First-principles data

Compound & Space group & Method & Result \\
\hline
Sc$_{5}$Sb$_{4}$S & I4/mmm, no. 139 & r²SCAN & modulus of rigidity 44 GPa; E 111 GPa \\
SnSiSe$_{4}$ & I-4, no. 82 & r²SCAN & atomic volume 29.6 Å³ per atom \\
NiCuSnSb & Pmma, no. 51 & r²SCAN & ΔE$_{f}$ -0.11 eV/atom \\
Ag$_{2}$BeGeSe$_{4}$ & I-4, no. 82 & r²SCAN & ΔE$_{f}$ -0.41 eV/atom \\